orthorhombic ZnCa (Cmcm) | r²SCAN | imaginary dielectric function ε_2 (interband only) at 3 eV 3.1 | imaginary dielectric function ε_2 (interband only) at 5 eV 3.4